Computed values

Crystal, Case, Theory, Remark, Result
Ti in place of one Rh atom 0.7 Å below the stepped Rh(211) surface, -, rev-vdW-DF2, -, vertical offset of Ti above the highest atoms of the clean substrate -0.70 Å; deviation of the titanium atom from the regular lattice position 0.05 Å; closest titanium–rhodium contact distance 2.56 Å; Bader charge of the titanium atom 1.35 e; maximum relaxation distance of any host atom 0.05 Å
Ti in place of one Ru atom 0.8 Å below the stepped Ru(10-15) surface, -, rev-vdW-DF2, -, vertical offset of Ti above the highest atoms of the clean substrate -0.62 Å; deviation of the titanium atom from the regular lattice position 0.14 Å; closest titanium–ruthenium contact distance 2.61 Å; Bader charge of the titanium atom 1.24 e; maximum relaxation distance of any host atom 0.04 Å
Ti in place of one Al atom in the top plane of the Al/Rh-terminated RhAl(110) surface, -, rev-vdW-DF2, -, vertical offset of Ti above the highest atoms of the clean substrate -0.04 Å; deviation of the titanium atom from the regular lattice position 0.04 Å; closest titanium–rhodium contact distance 2.60 Å; closest titanium–aluminum contact distance 3.01 Å; Bader charge of the titanium atom 1.30 e; maximum relaxation distance of any host atom 0.07 Å
Ti in place of one Cu atom 1.2 Å below the Cu(110) surface, -, rev-vdW-DF2, -, vertical offset of Ti above the highest atoms of the clean substrate -1.06 Å; deviation of the titanium atom from the regular lattice position 0.10 Å; closest titanium–copper contact distance 2.55 Å; Bader charge of the titanium atom 1.21 e; maximum relaxation distance of any host atom 0.12 Å
Ti in place of one Si atom 4.6 Å below the Si/Ti-terminated C54-TiSi2(131) surface, axes a < b < c, rev-vdW-DF2, -, vertical offset of Ti above the highest atoms of the clean substrate -4.68 Å; deviation of the titanium atom from the regular lattice position 0.11 Å; d_Ti–Ti (Ti atom to closest Ti) 2.59 Å; closest titanium–silicon contact distance 2.61 Å; Bader charge of the titanium atom 0.85 e; maximum relaxation distance of any host atom 0.11 Å
substitutional Ti at the Mo site 5.0 Å below the Si-terminated (112) surface of tetragonal MoSi2, -, rev-vdW-DF2, -, vertical offset of Ti above the highest atoms of the clean substrate -5.04 Å; deviation of the titanium atom from the regular lattice position 0.01 Å; closest titanium–silicon contact distance 2.57 Å; Bader charge of the titanium atom 1.06 e; maximum relaxation distance of any host atom 0.04 Å
Al/Ru-terminated RuAl(110) with one Al atom 4.2 Å below the surface replaced by Ti, -, rev-vdW-DF2, -, vertical offset of Ti above the highest atoms of the clean substrate -4.21 Å; deviation of the titanium atom from the regular lattice position 0.00 Å; closest titanium–ruthenium contact distance 2.60 Å; closest titanium–aluminum contact distance 2.98 Å; Bader charge of the titanium atom 1.32 e; maximum relaxation distance of any host atom 0.04 Å
one Ti atom filling a single Si vacancy 3.8 Å beneath the Co/Si-terminated (110) facet of CoSi2, -, rev-vdW-DF2, -, vertical offset of Ti above the highest atoms of the clean substrate -3.72 Å; deviation of the titanium atom from the regular lattice position 0.08 Å; closest titanium–cobalt contact distance 2.36 Å; closest titanium–silicon contact distance 2.69 Å; Bader charge of the titanium atom 1.25 e; maximum relaxation distance of any host atom 0.13 Å
one Ti atom filling a single Si vacancy 4.9 Å beneath the Ni/Si-terminated (111) facet of NiSi, axes b < a < c, rev-vdW-DF2, -, vertical offset of Ti above the highest atoms of the clean substrate -4.71 Å; deviation of the titanium atom from the regular lattice position 0.32 Å; closest titanium–nickel contact distance 2.37 Å; closest titanium–silicon contact distance 2.75 Å; Bader charge of the titanium atom 1.30 e; maximum relaxation distance of any host atom 0.34 Å
Ti in place of one Al atom 4.0 Å below the Al-terminated Al3Ta(110) surface, -, rev-vdW-DF2, -, vertical offset of Ti above the highest atoms of the clean substrate -3.92 Å; deviation of the titanium atom from the regular lattice position 0.05 Å; closest titanium–tantalum contact distance 2.77 Å; closest titanium–aluminum contact distance 2.83 Å; Bader charge of the titanium atom 0.83 e; maximum relaxation distance of any host atom 0.12 Å
single Ti_Mo defect on a site 0.7 Å under the stepped (321) surface of Mo, -, rev-vdW-DF2, -, vertical offset of Ti above the highest atoms of the clean substrate -0.64 Å; deviation of the titanium atom from the regular lattice position 0.10 Å; closest titanium–molybdenum contact distance 2.69 Å; Bader charge of the titanium atom 0.95 e; maximum relaxation distance of any host atom 0.05 Å
(111) face of iridium with one titanium atom incorporated substitutionally in its first atomic layer, -, rev-vdW-DF2, -, vertical offset of Ti above the highest atoms of the clean substrate 0.08 Å; deviation of the titanium atom from the regular lattice position 0.08 Å; closest titanium–iridium contact distance 2.71 Å; Bader charge of the titanium atom 1.43 e; maximum relaxation distance of any host atom 0.04 Å
Ti incorporated at one Si lattice site lying 4.2 Å under the mixed Ru/Si termination of CsCl-type RuSi(110), -, rev-vdW-DF2, -, vertical offset of Ti above the highest atoms of the clean substrate -4.18 Å; deviation of the titanium atom from the regular lattice position 0.03 Å; closest titanium–ruthenium contact distance 2.53 Å; closest titanium–silicon contact distance 2.90 Å; Bader charge of the titanium atom 1.32 e; maximum relaxation distance of any host atom 0.08 Å
Al/Ni-terminated NiAl(110) with one Al atom 2.1 Å below the surface replaced by Ti, -, rev-vdW-DF2, -, vertical offset of Ti above the highest atoms of the clean substrate -2.05 Å; deviation of the titanium atom from the regular lattice position 0.08 Å; closest titanium–nickel contact distance 2.39 Å; closest titanium–aluminum contact distance 2.89 Å; Bader charge of the titanium atom 1.23 e; maximum relaxation distance of any host atom 0.06 Å
one Ti atom filling a single Ni vacancy 3.8 Å beneath the Si-terminated (111) facet of NiSi2, -, rev-vdW-DF2, "a whole plane shifted sideways, so it may depend on the slab's size", vertical offset of Ti above the highest atoms of the clean substrate -3.57 Å; deviation of the titanium atom from the regular lattice position 0.24 Å; closest titanium–silicon contact distance 2.46 Å; Bader charge of the titanium atom 0.99 e; maximum relaxation distance of any host atom 0.58 Å
Ti in place of one N atom in the top plane of the N-terminated ε-TaN(10-11) surface, Ti relaxes off the site, rev-vdW-DF2, "magnetic, but relaxed without spin", vertical offset of Ti above the highest atoms of the clean substrate 0.80 Å; deviation of the titanium atom from the regular lattice position 1.54 Å; closest titanium–nitrogen contact distance 2.02 Å; Bader charge of the titanium atom 0.63 e; maximum relaxation distance of any host atom 0.15 Å
Ti in place of one Ta atom 4.2 Å below the Si-terminated TaSi2(10-12) surface, -, rev-vdW-DF2, -, vertical offset of Ti above the highest atoms of the clean substrate -4.16 Å; deviation of the titanium atom from the regular lattice position 0.01 Å; closest titanium–silicon contact distance 2.58 Å; Bader charge of the titanium atom 1.13 e; maximum relaxation distance of any host atom 0.05 Å
titanium incorporated at one Sc lattice site 2.6 Å beneath the ScSi(010) surface (Sc-terminated), axes c < a < b, rev-vdW-DF2, -, vertical offset of Ti above the highest atoms of the clean substrate -2.58 Å; deviation of the titanium atom from the regular lattice position 0.05 Å; closest titanium–silicon contact distance 2.69 Å; closest titanium–scandium contact distance 3.13 Å; Bader charge of the titanium atom 1.07 e; maximum relaxation distance of any host atom 0.08 Å
Ti in place of one Al atom 4.7 Å below the Al(111) surface, -, rev-vdW-DF2, -, vertical offset of Ti above the highest atoms of the clean substrate -4.77 Å; deviation of the titanium atom from the regular lattice position 0.07 Å; closest titanium–aluminum contact distance 2.82 Å; Bader charge of the titanium atom 0.79 e; maximum relaxation distance of any host atom 0.09 Å